BaNiO2(010) slab (Cmcm), spin-restricted | r²SCAN+rVV10 | surface formation energy 0.81 J/m^2